DFT results

formula  space group  method  remark  result
monoclinic ordered PbSi$_{0.5}$Ge$_{2.5}$  Cm  DFT (PBEsol)  -  polycrystalline longitudinal sound velocity 3.751 km s⁻¹; transverse acoustic velocity v$_{T}$ in polycrystalline form 2.064 km s⁻¹; elastic Debye temperature θ$_{D}$ 229.8 K
tetragonal GeIrLa  P4/nmm  DFT (PBEsol)  -  volume per atom 21 A^3/atom
tetragonal HgLi$_{2}$Se$_{2}$  I4/mmm  DFT (LDA)  doubtful: it includes the strain energy of another functional's geometry  ΔE$_{f}$ -0.7 eV/atom
cubic Ba$_{2}$O$_{6}$ScV  Fm$\bar{3}$m  DFT (PBEsol)  -  static dielectric constant 218